Computed values

SnGe₃Si₁₀ (R3m), neutral V_{Si} (site 4 of 10), 42-atom cell, chemical potentials of the pure elements; HSE06 (remark: doubtful: it includes the strain energy of another functional's geometry); formation energy E_f: 1.29 eV
Hf₃BSe₃ (P2₁/m), neutral B_{Se} (5-fold site), 28-atom cell, chemical potentials of the pure elements; MACE-MPA-0 (machine-learned potential); formation energy E_f: 3.79 eV
MgGaSnN₃ (Cc), neutral V_{N} (next to 2 Ga, 1 Mg and 1 Sn), 36-atom cell, chemical potentials of the pure elements; HSE06 (remark: doubtful: it includes the strain energy of another functional's geometry); formation energy E_f: 3.10 eV
Ga4NP2Sb (P3m1), neutral Ga vacancy (next to 3 P), 32-atom cell, from the pure elements; HSE06 (remark: doubtful: it includes the strain energy of another functional's geometry); formation energy E_f: 1.07 eV
Rh₇In (Fm3̄m), neutral V_{Rh} (next to 2 In and 10 Rh), in the indium-rich limit, using a cell of 32 atoms; HSE06 (remark: doubtful: it includes the strain energy of another functional's geometry); formation energy E_f: 1.79 eV
Sc₂MoCr (P4mm), neutral V_{Mo}, 32-atom cell, chemical potentials of the pure elements; r2SCAN; formation energy E_f: 2.77 eV
Ga2Al2As3Sb (Cmm2), neutral As vacancy (site 1 of 2), 32-atom cell, from the pure elements; HSE06 (remark: doubtful: it includes the strain energy of another functional's geometry); formation energy E_f: 3.73 eV
Ni₂AgZnF₈ (Cmmm), neutral V_{F} (next to 1 Ag, 1 F and 2 Ni), 24-atom cell, chemical potentials of the pure elements; PBEsol (remark: not the ground state); formation energy E_f: 2.52 eV
SbTeCl (P3m1), neutral Te interstitial, 27-atom cell, from the pure elements; HSE06+D3(BJ) (remark: doubtful: it includes the strain energy of another functional's geometry); formation energy E_f: 1.68 eV
HfZr₂NbZn₈ (Cm), neutral Hf_{Zn} (site 3 of 4), 36-atom cell, chemical potentials of the pure elements; MACE-MPA-0 (machine-learned potential); formation energy E_f: 0.84 eV
TaNbCo2Cu2 (Cm), neutral Co-on-Nb antisite (next to 3 Co, 9 Cu, 1 Nb and 3 Ta), 36-atom cell, from the pure elements; r2SCAN; formation energy E_f: 0.13 eV
RbNaCuAs (P2₁/m), neutral Xeᵢ, 32-atom cell, chemical potentials of the pure elements; r2SCAN; formation energy E_f: 2.09 eV
In3Al2P3Sb2 (Cm), neutral P vacancy (next to 1 Al and 3 In), 30-atom cell, from the pure elements; SevenNet-0 (machine-learned potential); formation energy E_f: 1.93 eV
Pd₄Au₂Ag (P1), neutral Hᵢ, 28-atom cell, chemical potentials of the pure elements; PBEsol; formation energy E_f: -0.28 eV
Mg₂TiPd₉ (P4/mmm), neutral V_{Pd} (site 2 of 4), 48-atom cell, chemical potentials of the pure elements; HSE06 (remark: doubtful: it includes the strain energy of another functional's geometry); formation energy E_f: 1.41 eV
La₂Au₃GaAl₄ (P4̄m2), neutral V_{La}, 30-atom cell, chemical potentials of the pure elements; r2SCAN+SOC (remark: doubtful: it includes the strain energy of another functional's geometry); formation energy E_f: 4.43 eV
SrBeAsH (P4/nmm), neutral Sr vacancy, 32-atom cell, from the pure elements; PET-OMat-S (machine-learned potential); formation energy E_f: 4.55 eV
CaLa₉Y₂ (P4/mmm), neutral Yᵢ, 24-atom cell, chemical potentials of the pure elements; r2SCAN; formation energy E_f: 0.98 eV
ordered Sn₀.₅Ge₀.₅Se₀.₁₂₅Te₀.₈₇₅ (P1), neutral V_{Sn} (site 1 of 4), 32-atom cell, chemical potentials of the pure elements; HSE06 (remark: doubtful: it includes the strain energy of another functional's geometry); formation energy E_f: 0.87 eV
ordered GaAs₀.₃₇₅Sb₀.₆₂₅ (P1), neutral V_{As} (site 1 of 3), 32-atom cell, chemical potentials of the pure elements; MS-B86bl (remark: doubtful: it includes the strain energy of another functional's geometry); formation energy E_f: 2.62 eV
Zr₈C₄O (P4̄m2), neutral V_{C} (site 3 of 3), 26-atom cell, chemical potentials of the pure elements; HSE06 (remark: doubtful: it includes the strain energy of another functional's geometry); formation energy E_f: 2.75 eV
BiTeO₄ (Cc), neutral V_{O} (site 8 of 8), 24-atom cell, chemical potentials of the pure elements; LAK (remark: doubtful: it includes the strain energy of another functional's geometry); formation energy E_f: 2.22 eV
WSSe (Pnma), neutral V_{S}, 24-atom cell, chemical potentials of the pure elements; HSE06+D3(BJ) (remark: doubtful: it includes the strain energy of another functional's geometry); formation energy E_f: 4.22 eV
Y₂IrPd₃Ga₄ (P4̄m2), neutral V_{Pd} (4-fold site), 30-atom cell, chemical potentials of the pure elements; HSE06 (remark: doubtful: it includes the strain energy of another functional's geometry); formation energy E_f: 1.62 eV